Calculations on La8P3Te4Se [R-3m] with r²SCAN+rVV10 yield a width of hyperbolic range of 0.16 eV and a mean interband ε2 from 800 to 2500 nm of 11. With DFT-r2SCAN, we obtain for trigonal Ni2Pt3Ag [P-3m1, trigonal] a mean Bader charge (Ni) of 0.44 e, a mean Bader charge (Pt) of -0.35 e and a mean Bader charge (Ag) of 0.16 e. Calculations on K3Ag2MnCl9 [P-3m1] with DFT-HSE06 yield a sizes of the largest moments within atomic spheres (Mn) of 4.21 μB. With r²SCAN+rVV10, we obtain for monoclinic KLiUSe3 [P2_1/m, monoclinic] a volume of 28 Å³ per atom. Calculations on monoclinic Sr2MnPaS6 [P2_1/c, monoclinic] with DFT-r2SCAN yield a states at the Fermi level of 0.065 per eV per atom. Calculations on orthorhombic BaCeAgTe2Se [Cmcm, orthorhombic] with r²SCAN+rVV10 yield a mean Bader basin volume (Ag) of 22.1 Å³, a mean Bader basin volume (Ba) of 28.1 Å³, a mean Bader basin volume (Ce) of 21.8 Å³, a mean Bader basin volume (Te) of 42.5 Å³ and a mean Bader basin volume (Se) of 31.8 Å³. With r²SCAN+rVV10, we obtain for GaNb2Te4 [P21/c] a mean Bader basin volume (Ga) of 16.4 Å³, a mean Bader basin volume (Nb) of 15.1 Å³ and a mean Bader basin volume (Te) of 34.6 Å³. With DFT-HSE06, we obtain for CsRbReO4 [I-4] a calculated band gap of 2.2 eV. With DFT-r2SCAN, we obtain for tetragonal MgZr2In2 [P4/mbm, tetragonal] a mean interband ε2 from 800 to 2500 nm of 37. With DFT-r2SCAN, we obtain for monoclinic Ca3Ga2Ge2 [C2/m, monoclinic] a reflectance (450 nm) of 46 %, a reflectance (550 nm) of 41 %, a reflectance (633 nm) of 48 % and a reflectance (650 nm) of 48 %. Calculations on monoclinic BaAu3Bi [C2/m, monoclinic] with r²SCAN+rVV10 yield a states at Fermi level with spin-orbit coupling of 0.31 per eV per atom. Calculations on monoclinic Na3USn2Te6 [C2/m, monoclinic] with r²SCAN+rVV10 yield an electron effective mass of 4.10 electron masses. Calculations on monoclinic Ag6ClF5 [C2/m, monoclinic] with DFT-r2SCAN yield a mean Bader basin volume (Ag) of 17.5 Å³, a mean Bader basin volume (Cl) of 20.9 Å³ and a mean Bader basin volume (F) of 11.9 Å³. Calculations on monoclinic Lu(OH)2Br [P2_1/m, monoclinic] with r²SCAN+rVV10 yield an elastic constant (C44) of 28.5 GPa, an elastic constant (C55) of 23.9 GPa, an elastic constant (C66) of 51.7 GPa, an elastic constant (C15) of -18.0 GPa, an elastic constant (C25) of 7.1 GPa and an elastic constant (C35) of -3.5 GPa. Calculations on CeNp5S6 [C2/m] with DFT-r2SCAN yield a magnetic moment of 0.0 μB per atom. With r²SCAN+U, we obtain for tetragonal KPuF4 [P4/mmm, tetragonal] a nearest neighbours (Pu–F) of 2.40 Å and a nearest neighbours (K–F) of 2.67 Å.